Computed values

Al3Zn9Mo2 (#164) was studied in r2SCAN meta-GGA, where its bare intraband plasma frequency ħω_p equals 3.84 eV, its lowest of the three principal unscreened plasma energies equals 3.76 eV, its lowest plasmon energy equals 14.60 eV, its total solar absorptance of an opaque surface equals 53 %, its luminous transmittance of a 10 nm thick film equals 30 % and its spectral width of the hyperbolic regime equals 0.00 eV.